Calculated properties

With DFT (r2SCAN), we obtain for the (112) surface of ZrCuZn5 (space group P4/mmm) an E_surf of 1.45 J/m^2.

With DFT (r2SCAN), we obtain for the (121) surface of olivine-type Mg2SiS4 (space group Pnma) an E_surf of 0.56 J/m^2.

Calculations on the (11-20) face of barium lead tin oxide Ba3PbSn12O16 (space group P-6) with DFT (r2SCAN) yield an E_surf of 0.43 J/m^2.

Calculations on the (-112) surface of MgV5O10 (space group P1) with r²SCAN+U+rVV10 yield an E_surf of 1.13 J/m^2.

With r²SCAN+rVV10, we obtain for the (103) Ce3SiS2 surface (space group Immm) an E_surf of 0.85 J/m^2.

With DFT (r2SCAN), we obtain for the (001) Ba2InO3Cl surface (space group P4/nmm) an E_surf of 0.15 J/m^2.

With DFT (r2SCAN), we obtain for the (112) face of chromium boride Cr3B4 (space group Immm) an E_surf of 2.44 J/m^2.

With r²SCAN+rVV10, we obtain for the (010) surface of CaAu (space group Cmcm) an E_surf of 0.75 J/m^2.

Calculations on the (103) surface of SrMg24Zn3Ni4O32 (space group I4/mmm) with r²SCAN+U (remark: perhaps lowered by a distortion) yield an E_surf of 1.36 J/m^2.

With DFT (r2SCAN), we obtain for the (11-22) face of titanium chromium silicide Ti2Cr3Si (space group P6_3/mmc) (no spin) an E_surf of 2.73 J/m^2.

Calculations on the (11-21) face of strontium vanadium chloride Sr2VCl6 (space group P321) with DFT (r2SCAN) yield an E_surf of 0.31 J/m^2.

Calculations on the (10-11) InGeTe2 surface (space group R-3m) with r²SCAN+rVV10 yield an E_surf of 0.41 J/m^2.

Calculations on the (102) YAg16Ga7B8S32 surface (space group I-4) with DFT (r2SCAN) yield an E_surf of 0.40 J/m^2.

Calculations on the (1-11) face of titanium oxide Ti5O8 (space group P1) with DFT (r2SCAN) yield an E_surf of 1.23 J/m^2.

With DFT (r2SCAN), we obtain for the (011) surface of Li4Pr3Ge4 (space group Immm) an E_surf of 1.05 J/m^2.

Calculations on the (1-10) surface of Hg7AuIn32Se24 (space group P1) with r²SCAN+rVV10 yield an E_surf of 0.45 J/m^2.